Simulation summary

1. Sr2CPNIBr (No. 6): vdW-DF-C09 directional harmonic mean hole mass ⟨1/mh*⟩⁻¹ 1.421 m₀
2. AmOCl, sheet: r²SCAN (remark: doubtful) calculated Eg 0.0 eV
3. LaCuPO (No. 166): MACE-MPA-0 (machine-learned potential) (remark: without LO-TO splitting) highest optical phonon frequency at Γ 383 1/cm
4. MoO3 (Cmcm), +1% uniaxial strain along [010]: rev-vdW-DF2 elastic strain energy -0.078 meV/atom, uniaxial stress (tension positive) 0.237 GPa
5. ordered InP0.5As0.5 (No. 187): HSE06 calculated Eg 0.0 eV
6. Mg3CdO4 (Pmmm): RPA@r²SCAN enthalpy of formation -2.5 eV per atom
7. monoclinic Ba2BiSbO6: PBEsol directional harmonic mean hole mass ⟨1/mh*⟩⁻¹ 0.835 m₀
8. Mg2MnCdSeTe3 (Pm), on the lattice of Mg2CdHgSeTe3: EV93 directional harmonic mean hole mass ⟨1/mh*⟩⁻¹ 0.516 m₀, largest atomic spin magnetic moment 4.347 μ_B